DFT results

Compound, Space group, Case, Theory, Remark, Result
NaVO₂F₂, P2₁, "Pb_Na, on 1 of 4 sublattice sites", TASK, -, net spin moment of the cell 0.997 μB; largest spin moment on one atom 0.529 μB
Ca₂MnSnSe₄, P2/m, "neutral Va_Ca (site 2 of 2), 32-atom supercell", DFT-LDA, doubtful, net spin moment of the cell 18 μB
fergusonite LaNbO4, C2/c, "Re substituting for Nb, 1 in 4", PBEsol+SOC, -, "net spin moment of the cell 1.915 μB; largest spin moment on one atom 1.317 μB; largest orbital moment on one atom, in size 0.117 μB"
chalcopyrite AgAlS2, I-42d, "Ir substituting for Al, 1 in 8", DFT-LDA, -, net spin moment of the cell 2.001 μB; largest spin moment on one atom 0.899 μB
Cs₂TeO₃, P3, "Sb_Te, on 1 of 6 sublattice sites", DFT (r2SCAN), -, net spin moment of the cell 1 μB; largest spin moment on one atom 0.189 μB
Ruddlesden-Popper Ba₂SnO₄, I4/mmm, "Ge_O (next to 1 Sn), on 1 of 20 sublattice sites", DFT (PBEsol), -, net spin moment of the cell 2 μB; largest spin moment on one atom 0.683 μB
InAl₃P₃As, R3m, "neutral In_P (next to 1 Al and 3 In), 32-atom supercell", PBEsol+D3(BJ), doubtful, net spin moment of the cell 0.190 μB; largest spin moment on one atom 0.018 μB
Mg2HgZnTe4, P-4m2, "Ga substituting for Zn, 1 in 4", BLYP, doubtful, net spin moment of the cell 0.486 μB; largest spin moment on one atom 0.118 μB
mitrofanovite Pt3Te4, R-3m, "Ti substituting for Pt (next to 6 Te), 1 in 12", hybrid DFT (HSE06), "doubtful: a missing or small moment may come from starting with too little spin, or none", net spin moment of the cell 0.000 μB; largest spin moment on one atom 0.000 μB
YSc2AlO6, R3, "Sn substituting for Al, 1 in 4", DFT (PBEsol), -, net spin moment of the cell 1 μB; largest spin moment on one atom 0.212 μB
KTaN₂, I4̄2d, "neutral Va_K, 32-atom supercell", DFT (PBEsol), "doubtful: the moment doesn't fit the electron count, so bands are partly filled on this k-mesh", net spin moment of the cell 0.597 μB; largest spin moment on one atom 0.037 μB
LiFeO3, P1, "neutral Li vacancy (site 2 of 2), 30-atom cell", r2SCAN+rVV10, not the ground state, net spin moment of the cell 17 μB; largest spin moment on one atom 2.340 μB
K₂H₆CoP₂O₈, C2/m, "neutral Va_H (next to 1 O), 38-atom supercell", DFT (r2SCAN), -, net spin moment of the cell 7 μB; largest spin moment on one atom 2.982 μB
Li₂FeBr₄, Cmmm, "Cu_Fe, on 1 of 4 sublattice sites", TASK, -, net spin moment of the cell 13 μB; largest spin moment on one atom 3.823 μB
B2 KF, -, "O_F, on 1 of 16 sublattice sites", DFT (r2SCAN), -, net spin moment of the cell 0.999 μB; largest spin moment on one atom 0.753 μB
Cs₃FeBr₅, I4/mcm, "Ga_Fe, on 1 of 4 sublattice sites", DFT-LDA, -, net spin moment of the cell 11.02 μB; largest spin moment on one atom 3.301 μB